DFT results

| Compound | Space group | Case | Method | Remark | Result |
|---|---|---|---|---|---|
| niobium nitride (NbN) | Fm-3m, no. 225 | at 4.5 GPa | GGA-PBE | - | mean density of states in a window of roughly ±0.2 eV centred on EF 0.513 states/eV per atom |
| TiNbO4 | I-4m2, no. 119 | under uniaxial strain of +3% in the [001] direction | GGA-PBEsol | - | mean density of states in a window of roughly ±0.2 eV centred on EF 0.598 states/eV per atom; spin polarization around the Fermi energy 69.44 %; maximum site-projected spin moment 0.443 μ_B; strain energy 2.249 meV/atom; uniaxial normal stress (compression negative) 2.220 GPa |
| CoPt2NiSi4 | Pm, no. 6 | +1.5% (001) biaxial strain, out-of-plane dimension fixed | GGA-PBEsol | - | mean density of states in a window of roughly ±0.2 eV centred on EF 0.265 states/eV per atom; strain energy 8.380 meV/atom; ⟨σ∥⟩ (tension positive) 6.428 GPa |
| ordered Ta0.5Nb0.5N | Imm2, no. 44 | - | RPBE | doubtful | mean density of states in a window of roughly ±0.2 eV centred on EF 0.056 states/eV per atom |
| HfCoGa | P-62m | -1.5% biaxial strain in the (10-10) plane | GGA-PBEsol | - | mean density of states in a window of roughly ±0.2 eV centred on EF 0.687 states/eV per atom; strain energy 5.967 meV/atom; ⟨σ∥⟩ (tension positive) -4.372 GPa |
| ordered HgSe0.2Te0.8 | I4/mmm, no. 139 | in the unit cell of Pb5SeTe4 | revTPSS | - | mean density of states in a window of roughly ±0.2 eV centred on EF 0.753 states/eV per atom |
| ordered LaSe0.75S0.25 | Pm-3m, no. 221 | - | GGA-PBE | doubtful | mean density of states in a window of roughly ±0.2 eV centred on EF 0.642 states/eV per atom |
| CoPt3GeSi3 | Pm, no. 6 | - | revPBE | - | mean density of states in a window of roughly ±0.2 eV centred on EF 0.302 states/eV per atom |
| hcp iridium | - | at 10 GPa | DFT-LDA | - | mean density of states in a window of roughly ±0.2 eV centred on EF 1.085 states/eV per atom |
| B2 YRh | - | - | DFT-LDA | - | mean density of states in a window of roughly ±0.2 eV centred on EF 0.532 states/eV per atom |
| InAg3O2 | R-3m, no. 166 | at 7.5 GPa | r²SCAN | - | mean density of states in a window of roughly ±0.2 eV centred on EF 0.168 states/eV per atom |
| Hf5C2N3 | R-3m, no. 166 | - | vdW-DF-C09 | - | mean density of states in a window of roughly ±0.2 eV centred on EF 0.221 states/eV per atom |
| Ti3Co3GeSi2 | P-6 | +2.4% uniaxial strain along [1-100] | DFT-LDA | - | mean density of states in a window of roughly ±0.2 eV centred on EF 0.857 states/eV per atom; strain energy 5.364 meV/atom; uniaxial normal stress (compression negative) 5.497 GPa |
| HfPtSi2 | Pmc21 | -3.6% biaxial strain in the (010) plane, other dimensions held | GGA-PBE | - | mean density of states in a window of roughly ±0.2 eV centred on EF 0.450 states/eV per atom; strain energy 42.27 meV/atom; ⟨σ∥⟩ (tension positive) -12.37 GPa |
| TaWCr2P4 | Amm2, no. 38 | +6.75% shear, axes [100] and [010] | AM05 | - | mean density of states in a window of roughly ±0.2 eV centred on EF 0.453 states/eV per atom; strain energy 37.95 meV/atom; shearing stress 13.36 GPa |
| BaNi2As2 | C2/m, no. 12 | +2.4% (001) biaxial strain, out-of-plane dimension fixed | GGA-PBE | - | mean density of states in a window of roughly ±0.2 eV centred on EF 0.708 states/eV per atom |